First-principles data

With rev-vdW-DF2, we obtain for CH₃C(C)C(CH₂)O_ads on ruthenium (0001) a net QTAIM charge on the adsorbate of -1.01 e, a ΔΦ upon adsorption (1 adsorbate per 1.02 nm²) of -0.45 eV and a largest harmonic frequency of the adsorbed species of 3078 cm^-1. Calculations on BuPO3H2 adsorbed on amorphous SiO2 with 4.1 OH per nm² (molecular adsorption, coverage 0.69 nm⁻²) with r²SCAN+rVV10 (remark: one small patch, and a learned potential made the glass; the surface is metastable, as it has a lower form) yield a net atoms-in-molecules (Bader) charge on the adsorbate of 0.04 e and a vacuum energy level shift on adsorption of -0.12 eV. With r²SCAN+rVV10, we obtain for Hf(NMe2)4 adsorbed on TiN(111), with a full layer of O in the places of the next N (molecular adsorption, coverage 0.68 nm⁻²) (remark: an idealized termination; a bond of the surface opens) a net atoms-in-molecules (Bader) charge on the adsorbate of 0.30 e and a ΔΦ_ads of -2.18 eV. With r²SCAN+rVV10, we obtain for GaCl₃ on amorphous Al₂O₃ with 7.2 OH/nm² (molecular adsorption, coverage 0.90 nm⁻²) (remark: one small patch, and a learned potential made the glass; the surface is metastable, as it has a lower form; a bond of the surface opens) a net atoms-in-molecules (Bader) charge on the adsorbate of -0.12 e and a vacuum energy level shift on adsorption of 0.89 eV. With r²SCAN+rVV10, we obtain for CoCp2 adsorbed on a free monolayer of MoS2, with one top S in 16 missing (molecular adsorption, coverage 0.72 nm⁻²) (remark: the gap nearly closes, so it's sensitive to the cell and method) a net atoms-in-molecules (Bader) charge on the adsorbate of 0.75 e, a vacuum energy level shift on adsorption of -2.48 eV and an adsorbate spin magnetic moment from Hirshfeld partitioning (absolute value) of 0.12 Bohr magnetons. With r²SCAN+rVV10, we obtain for N₂ adsorbed on the clean Rh(111) surface (molecular adsorption, coverage 1.01 nm⁻²) a net atoms-in-molecules (Bader) charge on the adsorbate of -0.18 e and a ΔΦ_ads of 0.01 eV. Calculations on cyclo[CCH2CH2CHCHCH2CH2CH] adsorbed on Ir(111) precovered with 3.9 O per nm² (periodic surface cell of 1.03 square nanometres) with rev-vdW-DF2 yield a net QTAIM charge on the adsorbate of -0.17 e, a work-function difference between the surface with and without the adsorbate of -1.29 eV and a largest harmonic frequency of the adsorbed species of 2989 cm^-1. Calculations on SiH₃I adsorbed on silicon-terminated C54-TiSi₂(111) after deposition of 15.4 at./nm² of silicon (periodic surface cell of 1.36 square nanometres) with rev-vdW-DF2 (remark: the layer is metastable) yield a net QTAIM charge on the adsorbate of 0.00 e, a work-function difference between the surface with and without the adsorbate of -0.14 eV and a largest harmonic frequency of the adsorbed species of 2189 cm^-1.